crystal & symmetry & case & method & remark & result \\
\hline
Sr2OTe & P4/nmm & - & r2SCAN & - & directional harmonic mean hole mass ⟨1/mh*⟩⁻¹ 0.711 m_e; median photon energy of the optical transitions 5.967 eV \\
Cs2CoSeSF & Cm & - & r2SCAN+rVV10 & doubtful & directional harmonic mean hole mass ⟨1/mh*⟩⁻¹ 4.072 m_e \\
B5PAs2Sb2 & Imm2 & - & MS2 & - & directional harmonic mean hole mass ⟨1/mh*⟩⁻¹ 0.255 m_e \\
C10H6Cl2N2S2 & P-1 & - & MGGAC & doubtful & directional harmonic mean hole mass ⟨1/mh*⟩⁻¹ 7.192 m_e \\
AuCd2AlTe4 & I-42m & - & PBEsol & - & directional harmonic mean hole mass ⟨1/mh*⟩⁻¹ 0.122 m_e; Voigt–Reuss–Hill shear modulus 16.59 GPa; E_VRH 44.67 GPa; C11 62.12 GPa; C12 41.30 GPa \\
YZnAsO & P4/nmm & - & LDA+SOC & - & directional harmonic mean hole mass ⟨1/mh*⟩⁻¹ 0.293 m_e \\
InVO4 (indium orthovanadate) & I41/a & applied [100]–[001] shear of +1.5% & HSE06 & doubtful & directional harmonic mean hole mass ⟨1/mh*⟩⁻¹ 1.766 m_e \\
dimorphite (tetraarsenic trisulfide) & - & - & mBEEF & - & directional harmonic mean hole mass ⟨1/mh*⟩⁻¹ 2.170 m_e \\
NaPb2GaO4 & I-42m & - & r2SCAN & - & directional harmonic mean hole mass ⟨1/mh*⟩⁻¹ 0.978 m_e \\
C3H3BrN2O3 & P21/m & (001) in-plane biaxial strain of +1%, no out-of-plane cell relaxation & LDA & doubtful & directional harmonic mean hole mass ⟨1/mh*⟩⁻¹ 2.996 m_e \\
CuAl3As2Se2 & P-4m2 & - & LDA & - & directional harmonic mean hole mass ⟨1/mh*⟩⁻¹ 0.335 m_e \\
C8H4N2S2 & P21/c & P = 6 GPa & PBEsol+D3(BJ) & - & directional harmonic mean hole mass ⟨1/mh*⟩⁻¹ 1.664 m_e \\